Calculated properties

| crystal | space group | method | result |
|---|---|---|---|
| Au3La5 | No. 193 | r2SCAN meta-GGA | elongation of the equilibrium shape 1; flatness of the equilibrium shape 1.16; mean surface energy of the equilibrium shape 0.85 J/m²; formation energy of a 5 nm particle -0.462 eV per atom; sphericity of the equilibrium shape 0.98; share of the equilibrium shape on {0001} 4 % |
| AlB2-type HfB2 | P6/mmm | r²SCAN+rVV10 | elongation of the equilibrium shape 1; flatness of the equilibrium shape 1.02; mean surface energy of the equilibrium shape 3.52 J/m²; formation energy of a 5 nm particle -0.821 eV per atom; sphericity of the equilibrium shape 0.94 |